{"compound": "reaction 2 RuCl4(g) + 7 SiH4(g) → Ru2Si3(s) + 4 SiCl2(g) + 14 H2(g)", "method": "CCSD(T) with measured sublimation enthalpies and rev-vdW-DF2's formation energy of the solid", "reaction enthalpy at 298 K [eV]": -9.87}